alpha-UCdO4, substitutional Tl impurity at the Cd site, substituted fraction x = 1/4 by hybrid DFT (HSE06) (remark: doubtful: it includes the strain energy of another functional's geometry) => ΔE_sub 2.12 eV
Ca2Pt4Zn3Ga in #115, neutral Ca vacancy, 30-atom cell, chemical potentials of the pure elements by hybrid DFT (HSE06) (remark: doubtful: it includes the strain energy of another functional's geometry) => formation energy E_f 3.56 eV
VRh3 in #221, substitutional Y impurity at the vanadium site, substituted fraction x = 1/8 by hybrid DFT (HSE06) => ΔE_sub -0.28 eV
Ti3Ta2Al2C3 in #160, neutral C vacancy (site 3 of 3), 40-atom cell, chemical potentials of the pure elements by r2SCAN+SOC (remark: doubtful: it includes the strain energy of another functional's geometry) => formation energy E_f 3.45 eV
Mn3FeNi12 in #65, neutral Mn vacancy (site 1 of 2), 32-atom cell, chemical potentials of the pure elements by r2SCAN+rVV10 (remark: doubtful: it includes the strain energy of another functional's geometry) => formation energy E_f 3.15 eV
LaAg4Sn in #216, substitutional Pb impurity at the Sn site, doped with 25% lead by TPSS => density of electronic states g(E) within roughly 0.4 eV on either side of the Fermi level 0.474 states/eV per atom
InAsS3Se in P1 by DFT (r2SCAN) => volume 27.3 A^3/atom
HgZn4Te5 in #119, substitutional Bi impurity at the Te site (site 1 of 3), substituted fraction x = 1/25 by r2SCAN+D3(BJ) (remark: doubtful: it includes the strain energy of another functional's geometry) => ΔE_sub 2.18 eV
DyBiV2O8 in #119 by r2SCAN+SOC (remark: doubtful: it includes the strain energy of another functional's geometry) => alloy formation enthalpy from the I41/amd parent compounds DyVO4 and BiVO4 3.988 meV atom⁻¹
RuCu4Al10 in #139, substitutional Sn impurity at the Al site (site 1 of 3), substituted fraction x = 1/20 by r2SCAN+SOC (remark: doubtful: it includes the strain energy of another functional's geometry) => ΔE_sub 0.58 eV
K2MnI5Cl in I4mm by DFT (r2SCAN) => ρ 3.963 g/cm^3, average distance from each atom to its closest neighbor 2.875 Å, lattice parameter a 7.990 Å, c 10.54 Å, ⟨d_NN⟩ for Cl 2.272 Å, ⟨d_NN⟩ for I 2.724 Å
Na2CdSTe in #156, (11-20) surface, film 11.4 angstroms in thickness by r2SCAN+SOC => valence band maximum below the vacuum level 4.79 eV